| formula | system | functional | remark | E_t − E_V (0/-1, o-Hf0.5Zr0.5O2) [eV] | E_t − E_V (-1/-2, o-Hf0.5Zr0.5O2) [eV] |
|---|---|---|---|---|---|
| an O vacancy with 2 La in place of Hf and Zr beside it near the interface of orthorhombic Hf0.5Zr0.5O2(100) on amorphous SiO2 | 0.3 Å into the orthorhombic Hf0.5Zr0.5O2 from interface 1 | r2SCAN | one site in one model; a metastable level in HSE06; the same calculation in HSE06 missed its lab check | 4.04 | 3.99 |